| formula | symmetry | case | theory | remark | result | lab value |
|---|---|---|---|---|---|---|
| SiGe | P2_1, monoclinic | - | SevenNet-l3i5 (machine-learned potential) | - | volume 24 Å³ per atom | - |
| rhombohedral BiAlO3 | R3c | - | DFT (PBE) | - | mean electronic relative permittivity 6.018; long-wavelength refractive index (mean over directions) 2.453; birefringence (extraordinary less ordinary index) -0.068 | - |
| TaW2ZrSe6S2 | Pm, monoclinic | - | r2SCAN+D3(BJ) | - | mean distance from S to its 3 nearest neighbours 2.459 Å; mean distance from Se to its 3 nearest neighbours 2.590 Å | - |
| ScBS3 | I-4m2, tetragonal | Si dopant on a B site (Si_B), 1 in 5 | MACE-MPA-0 (machine-learned potential) | - | substitution energy -1.4 eV | - |
| stishovite (SiO2) | - | (100) surface, 4.2 Å film | MS2 | doubtful: it includes the strain energy of another functional's geometry | surface energy 1.3 J/m² | SiO2 (amorphous): mean surface energy = 0.259 J/m² (296 K, surface in air, HF solution calorimetry) |
| SrCaZr2Al8 | Cm | neutral Al interstitial, 36-atom cell, from the pure elements | DFT (PBEsol) | - | formation energy 3.0 eV | - |
| Li2ZnGe | F-43m | (110) surface, 4.3 Å film | DFT-LDA | - | surface energy 0.9 J/m² | - |
| Si4CGe3 | Pm, monoclinic | S dopant on a C site (S_C) (site 2 of 2), 1 in 4 | DFT (PBEsol) | doubtful: it includes the strain energy of another functional's geometry | substitution energy -1.5 eV | - |
| GaAl3N4 | Pm, monoclinic | Mg dopant on an Al site (Mg_Al) (site 1 of 3), 1 in 12 | r2SCAN meta-GGA | - | lattice constant a 5.043 Å; lattice constant b 3.138 Å; lattice constant c 5.458 Å; mean distance from the doped site to its 4 nearest neighbours 2.042 Å; change in volume per atom 1.413 % | - |
| KCoMnAs2 | I-4m2 | (100) surface, 5.7 Å film | PET-OMat-S (machine-learned potential) | - | surface energy 0.9 J/m² | - |
| SnBiSbTe4 | R3m, rhombohedral | atomically thin sheet, 2 layers | r2SCAN meta-GGA | - | calculated band gap 0.6 eV | - |
| ZrVC2 | P4/mmm, tetragonal | (110) surface, 4.4 Å film | PET-OMat-S (machine-learned potential) | - | surface energy 1.1 J/m² | - |
| GaInO3 | R-3, rhombohedral | (0001) surface, 14.1 Å film | DFT (PBEsol) | - | electron affinity 4.5 eV | - |
| pyrochlore Y2Mn2O7 | - | neutral Y-site vacancy (V_Y), 44-atom cell | r2SCAN+rVV10 | - | calculated widest gap near the Fermi level 1.161 eV; calculated gap between filled and empty levels 0.073 eV | - |
| GaSe | P-6m2 | sheet, 1 layer | DFT-LDA | doubtful: it includes the strain energy of another functional's geometry | formation energy -0.5 eV per atom | - |
| TiWCN | P3m1, trigonal | Zr dopant on a Ti site (Zr_Ti), 25% Zr | r2SCAN meta-GGA | - | density of states within about 0.4 eV of the Fermi level 0.154 states/eV per atom; spin polarisation near the Fermi level -12.46 %; net spin moment of the cell 3.894 μB; largest spin moment on one atom 0.762 μB | - |
| TaMo | - | slab model of the (010) surface, about 14 Å thick ({110} on the underlying cubic axes), with W for the outermost Ta | DFT (PBE) | - | calculated band gap 0.0 eV | - |
| PtCuAl4 | P4/mmm, tetragonal | - | EAM (force field) | - | lowest optical phonon at the zone centre (negative if imaginary) 36.95 cm⁻¹ | - |
| HfTiO4 | P2_1/m, monoclinic | P dopant on an O site (P_O) (next to 1 Ti), 1 in 32 | DFT (PBEsol) | - | lattice constant a 5.746 Å; lattice constant b 3.404 Å; lattice constant c 7.147 Å; mean distance from the doped site to its nearest neighbour 1.691 Å; change in volume per atom 3.684 % | - |
| FeRu3 | Pm-3m, cubic | - | DFT (PBEsol) | - | bulk modulus 296 GPa | - |
| φ-AgIn2 | I4/mcm, tetragonal | (101) surface, 6.6 Å film | DFT (PBE) | - | work function 4.0 eV | - |
| FeTeS | P2_1/c, monoclinic | (010) surface, 5.9 Å film | BLYP | doubtful | electron affinity 4.1 eV | - |
| GeSb2Se4 | R-3m, rhombohedral | neutral Ge-site vacancy (V_Ge), 28-atom cell | DFT (PBEsol) | - | mean outward shift of the defect site's first shell of neighbours -0.051 Å; largest shift of a host atom 0.646 Å | - |
| rock-salt ScN | - | (110) surface, 9.6 Å film | r2SCAN meta-GGA | - | electron affinity 2.7 eV | - |